Mg2VO4 (I41/amd) was studied in r²SCAN+U (remark: the magnetic order is undecided), where its net magnetic moment equals 0.1 μB per atom.
ordered MgSn<sub>0.5</sub>Ge<sub>0.5</sub>P<sub>2</sub> (#82) was studied in HSEsol, where its net magnetic moment equals 0.0 μB per atom.
Within r²SCAN, CaAg<sub>2</sub>Si (#63) is found to have a net magnetic moment of 0.0 μB per atom.
Ti<sub>2</sub>GeO<sub>2</sub> (#194) was studied in r²SCAN, where its net magnetic moment equals 0.0 μB per atom.
NaMn<sub>2</sub>ScO<sub>4</sub> (#166) was studied in r²SCAN+U, where its net magnetic moment equals 0.0 μB per atom.
Within r²SCAN, Sr<sub>3</sub>Ge<sub>2</sub>O<sub>7</sub> (#139) is found to have a net magnetic moment of 0.0 μB per atom.
Within r²SCAN+U, Mn<sub>2</sub>Au<sub>2</sub>O<sub>5</sub> (#2) is found to have a net magnetic moment of 0.0 μB per atom.
Within r²SCAN+rVV10, BiIrO<sub>3</sub> (#148) is found to have a net magnetic moment of 0.0 μB per atom.